Calculated properties

Sr2C3 [I-43d, no. 220] was studied in GGA-PBEsol, where its formation energy per atom equals 0.05 eV/atom. Bi7Te10I [P3m1, no. 156] was studied in r2SCAN+rVV10, where its net magnetization equals 0.00 μB per atom. The (010) surface of Bi8SiF6 [C2/c] was studied in r²SCAN, where its E_vac − E_VBM equals 4.48 eV. TcBr3 [Pmmn] was studied in r2SCAN+rVV10, where its calculated band gap equals 0.47 eV.